{"compound": "Ca2CoNi3", "space_group": "C2/m", "system": "uniaxially strained by +2.4% along [010]", "method": "PBEsol", "lattice parameter a [Å]": 8.500, "unit-cell edge length b [Å]": 5.156, "unit-cell edge length c [Å]": 4.921, "D_calc [g/cm^3]": 5.881, "average nearest-neighbor distance [Å]": 2.605, "shortest Co–X distance (X in the first shell) [Å]": 2.460}